tetragonal ordered Rb0.2K0.8I [I4/mmm, no. 139] by r2SCAN+rVV10 => distance to the next valence band 0.00 eV